Task: estimate the DFT-r2SCAN result for GaSrGe (space group #194).
Answer: single-axis rms displacement u_rms (Sr, 0 K) 0.044 Å, single-axis rms displacement u_rms (Ga, 0 K) 0.048 Å and single-axis rms displacement u_rms (Ge, 0 K) 0.044 Å

Q: What does DFT-r2SCAN give for Ga₆IrSr (space group #123)?
A: The superconducting transition temperature for μ* = 0.10 is 1.8 K and the superconducting transition temperature for μ* = 0.16 is 0.61 K.

Q: What does DFT-r2SCAN give for Cu₂Y (space group #74)?
A: The square root of the mean-square Fermi velocity is 0.45 ×10⁶ m/s, the logarithmic moment ω_ln of the Eliashberg function is 10 meV, the λ-weighted rms phonon frequency √⟨ω²⟩ is 13 meV, the product λ⟨ω²⟩ of electron-phonon coupling strength and mean-square phonon energy is 88 meV², the λ-weighted median phonon energy is 11 meV and the phonon cutoff energy is 26 meV.

Q: What does DFT-r2SCAN give for Zr4SiN2 (space group Cmcm)?
A: The V/N is 15.4 Å3/atom.

Task: estimate the r2SCAN with spin–orbit coupling result for electron carriers in MgPTe₃ (space group #12) (remark: The undoped crystal's own electrons and holes change the coefficient by 10 μV/K or more up to 10¹⁸ per cm³ at 900 K, and the second set's often at heavier doping and lower temperature too. Those values hang on the gap, and on giving electrons and holes the same relaxation time. r2SCAN usually makes a gap too narrow. HSE06 gives these bands a gap of 1.44 eV).
Answer: maximum PF/τ at room temperature 9.3 ×10¹⁰ W/(m K² s), maximum PF/τ at 600 K 27 ×10¹⁰ W/(m K² s) and maximum PF/τ at 900 K 44 ×10¹⁰ W/(m K² s)

Q: What does r2SCAN+rVV10 give for CrMn₂Se₆ (space group #12)?
A: The mean phonon frequency ⟨ω⟩ for Mn atoms is 214 cm^-1, the mean phonon frequency ⟨ω⟩ for Cr atoms is 196 cm^-1 and the mean phonon frequency ⟨ω⟩ for Se atoms is 144 cm^-1.

Task: estimate the DFT-r2SCAN result for Pd₂RbO₃ (space group #166) (evaluated at temperature T = 300 K).
Answer: phonon frequency below which 50% of the heat is carried 95 cm^-1 and phonon frequency below which 90% of the heat is carried 267 cm^-1

Task: estimate the r2SCAN with spin–orbit coupling result for electrons in Ba3Mg2Cu2P4 (space group P-3m1) (remark: The undoped crystal's own electrons and holes change the coefficient by 10 μV/K or more up to 10¹⁸ per cm³ at 300 K, up to 10¹⁹ at 600 K and up to 10²⁰ at 900 K, and the second set's often at heavier doping and lower temperature too. Those values, of which some even have their sign reversed, hang on the gap, and on giving electrons and holes the same relaxation time. r2SCAN usually makes a gap too narrow. HSE06 gives these bands a gap of 0.72 eV).
Answer: S (600 K, doping 1e+18 cm⁻³) 53 uV/K, S (600 K, doping 1e+19 cm⁻³) -127 uV/K, S (600 K, doping 1e+20 cm⁻³) -231 uV/K and S (600 K, doping 1e+21 cm⁻³) -90 uV/K

Task: estimate the r2SCAN with spin–orbit coupling result for holes in Zn3Mo2O9 (space group P21/m).
Answer: S (600 K, doping 1e+18 cm⁻³) 704 uV/K, S (600 K, doping 1e+19 cm⁻³) 506 uV/K, S (600 K, doping 1e+20 cm⁻³) 308 uV/K and S (600 K, doping 1e+21 cm⁻³) 118 uV/K

Task: estimate the HSE06 with spin–orbit coupling result for electrons in NaZn(CO3)(OH) (space group Pc).
Answer: S (300 K, doping 1e+18 cm⁻³) -411 uV/K, S (300 K, doping 1e+19 cm⁻³) -220 uV/K and S (300 K, doping 1e+20 cm⁻³) -72 uV/K

Q: What does PBEsol with spin–orbit coupling give for Mg4AuIn2 (space group I4/mmm)?
A: The superconducting transition temperature for μ* = 0.10 is 0.20 K and the superconducting transition temperature for μ* = 0.16 is 0.00 K.

Q: What does r2SCAN with spin–orbit coupling give for mobile holes (h⁺) in fergusonite TaLuO₄ (space group #15)?
A: The S (600 K, doping 1e+18 cm⁻³) is 760 uV/K, the S (600 K, doping 1e+19 cm⁻³) is 562 uV/K, the S (600 K, doping 1e+20 cm⁻³) is 365 uV/K and the S (600 K, doping 1e+21 cm⁻³) is 184 uV/K.

Q: What does r2SCAN+rVV10 give for AlSiTe (space group #166) (evaluated at temperature T = 600 K)?
A: The third-order force as a percentage of the second-order force for classical thermal displacements is 23, the percent 4-phonon contribution to τ⁻¹ of heat-carrying phonons is 16 and the Wigner coherence term as a percentage of total κ_L is 1.

Task: estimate the r2SCAN with spin–orbit coupling result for electron carriers in CuErSrS₃ (space group #63).
Answer: maximum PF/τ at room temperature 3.9 ×10¹⁰ W/(m K² s), maximum PF/τ at 600 K 11 ×10¹⁰ W/(m K² s) and maximum PF/τ at 900 K 20 ×10¹⁰ W/(m K² s)

Q: What does HSE06 with spin–orbit coupling give for mobile holes (h⁺) in beta-Ge₃N₄?
A: The S (600 K, doping 1e+18 cm⁻³) is 772 uV/K, the S (600 K, doping 1e+19 cm⁻³) is 574 uV/K, the S (600 K, doping 1e+20 cm⁻³) is 376 uV/K and the S (600 K, doping 1e+21 cm⁻³) is 177 uV/K.

Q: What does r2SCAN with spin–orbit coupling give for c-Zr₃N₄ (space group #220) (remark: The undoped crystal's own electrons and holes change the coefficient by 10 μV/K or more up to 10¹⁸ per cm³ at 900 K, and the second set's often at heavier doping and lower temperature too. Those values hang on the gap, and on giving electrons and holes the same relaxation time. r2SCAN usually makes a gap too narrow. HSE06 gives these bands a gap of 1.53 eV)?
A: The intrinsic σ/τ at 600 K is 0.00050 ×10¹⁸ per Ω m s and the intrinsic σ/τ at 900 K is 0.022 ×10¹⁸ per Ω m s.